Crystal; Space group; Method; Elastic Debye temperature [K]
Al₂GaB₂As₅; Imm2; PET-OMAD-S (machine-learned potential); 408.0
TlPdPt; C2/m; PBEsol; 209.2
In₂NaKBr₄; P2/m; PET-OMAD-S (machine-learned potential); 150.4
ZnAgCuGeS₄; I4̄; PBEsol; 301.9
B2 ScRu; Pm-3m; PET-OMAD-S (machine-learned potential); 336.4
PdKRbH₂; I4mm; PBEsol; 191.2
Bi₂Ca₂Sr₂S; I4/mmm; AM05; 225.6
Pd₃Ta; Pmmn; PBEsol; 332.7
Al₇N₃Sb₄; R3; PBEsol; 310.6
V2Pd; Fmmm; PET-OMat-S (machine-learned potential); 359.4
ordered CuS₀.₅Te₀.₅; P4̄m2; PBEsol; 200.4
Hf2Al; I4/mmm; LDA; 239.8
B₅P₂AsBi₂; C2; PET-OMat-S (machine-learned potential); 504.8
AlPd₂Pt; Fmmm; PBEsol; 274.7
Ti3Nb3Si4; Amm2; PBEsol; 590.3
InTlCl₃; R3; PBEsol; 105.6